Computed values

At the r2SCAN + T-matrix and Boltzmann transport level, Sn on C's site in 3C-SiC in F-43m (charge +3, 3 unpaired electrons, no free-carrier scattering, 1e20 defects/cm³) (remark: this method missed its lab check on dopants that give free carriers; leaves out scattering by the defect's spin or reorientation) shows a mean phonon-defect scattering rate from the mass change alone (2 THz) of 1.2 ns⁻¹, a mean phonon-defect scattering rate from the mass change alone (3 THz) of 10 ns⁻¹, a mean phonon-defect scattering rate from the mass change alone (4 THz) of 79 ns⁻¹, a mean phonon-defect scattering rate from the mass change alone (6 THz) of 300 ns⁻¹, a mean phonon-defect scattering rate from the mass change alone (8 THz) of 83 ns⁻¹ and a mean phonon-defect scattering rate from the mass change alone (12 THz) of 73 ns⁻¹.
At the DD-PBE0 on HSE06 geometries level, a Re substitutional on Al in sapphire (aluminum(III) oxide) (charge -1, spin 1/2, about C1 symmetry, nucleus: Re with 6 O at 2.08 to 2.13 Å, part of the defect and with the most spin) (remark: transition-metal guests' couplings missed their lab check; the orbital term is left out, and may be large) shows an axial ¹⁸⁷Re hyperfine coupling b (A∥ = a + 2b) of -231 MHz.
At the r2SCAN+rVV10 level, tetragonal ZrO₂ in P42/nmc with Y at 3.12% and Gd at 3.12% of the cation sites and O vacancies at 1.56% of the O sites for charge neutrality (σ = 0, single SQS configuration, Zr₃₀YGdO₆₃) shows a mean Born effective charge of Y of 3.99 e, a mean Born effective charge of Zr of 5.42 e, a mean Born effective charge of Gd of 4.07 e and a mean Born effective charge of O of -2.71 e.
According to rev-vdW-DF2, AlI₃ on Al/Ni-terminated NiAl(110) in the presence of preadsorbed chlorine (7.5 × 10¹⁴ atoms/cm²) (in-plane cell area 0.94 nm²) (remark: this method missed its lab check on clean surfaces; it may split as it lands) has an adsorption energy (negative if bound) of -1.20 eV.
At the HSE06 ΔSCF on r2SCAN+rVV10 geometries level, a surface O atom (bonded to 3 Zr, and to S of the adsorbate; 0.2 Å below the adsorbate-free surface's top heavy atom) beside reacted SF4 (split into F3S (on O and Zr) and F (on Zr)) on bare monoclinic-phase ZrO₂ (1̄11) substrate (adsorbed at a surface density of 0.75 × 10¹⁴ per cm²) (remark: its lab check passed, but had no case like this; other products may be lower) shows a core-level O 1s binding energy (from the vacuum level of the adsorbate-free surface, calibrated to one measured line) of 538.56 eV and a core-level O 1s binding-energy shift (relative to the substrate's own line) of 3.38 eV.
According to r2SCAN+rVV10, Pca2₁ HfO₂ with Y on 3.12% and P on 3.12% of the cation sites (σ = 0, single SQS configuration, Hf₃₀YPO₆₄) has a mean Born effective charge of Y of 3.99 e, a mean Born effective charge of Hf of 5.19 e, a mean Born effective charge of P of 4.12 e and a mean Born effective charge of O of -2.56 e.
At the DD-PBE0 on HSE06 geometries level, a Be substitutional on Ga next to a Fe substitutional on Ga in wurtzite gallium mononitride in P6₃mc (charge -1, spin 5/2, about C1 symmetry, nucleus: Ga with 4 N at 1.95 Å, 3.17 Å from the atom with the most spin) (remark: the isotropic part lacks core polarization) shows an isotropic ⁶⁹Ga hyperfine coupling a of 7.11 MHz and an axial ⁶⁹Ga hyperfine coupling b (A∥ = a + 2b) of 1.00 MHz.
At the r2SCAN+rVV10//rev-vdW-DF2 level, NHNH adsorbed on Ir(100) (remark: the same calculation in rev-vdW-DF2 missed its lab check on binding energies) shows a harmonic free energy of adsorption at 10 Pa (200 °C) of -2.23 eV, a harmonic free energy of adsorption at 10 Pa (300 °C) of -1.95 eV and a harmonic free energy of adsorption at 10 Pa (400 °C) of -1.68 eV.